Compound  Symmetry  System  Method  Remark  Result
bare copper(111)  -  H2O adsorbed on a full inhibitor layer of methanethiol (bound by MeSH → CH3S* + ½ H2; 6.1 per nm²), 1.48 nm² of surface per supercell  optB88-vdW//r²SCAN+rVV10  r2SCAN+rVV10 missed its lab check on layers' densities and losses  molecular ΔE_ads (negative for binding) -0.28 eV
alpha-quartz silicon dioxide  P3₂21  P substituting for O, total spin moment of 1 μB in the +4 charge state and 0 μB in the +3 charge state, with a metastable structure in the +4 charge state  DD-r²SCAN  it has rearranged away from the named sites; one charge is never the lowest (negative U); an unsure charge correction  ε(4+/3+) − Ev 2.37 eV; Ec − ε(4+/3+) 8.21 eV
amorphous In-Ga-Zn oxide (In:Ga:Zn = 2:1:1)  -  O atom (bonded to 3 In and 1 Ga at 2.02 to 2.31 Å), defect-free, quenched sample 1  LAK on r²SCAN geometries  such values missed their lab check; a learned potential made the glass  ¹⁷O C_Q 2.60 MHz
gaseous Sc(NH2)3  -  name: triamidoscandium  B2GP-PLYP-D3(BJ)//ωB97X-D3(BJ)  not checked against measurements; the ion is at best metastable  adiabatic electron affinity (AEA) 0.07 eV; vertical photodetachment energy of the anion 0.36 eV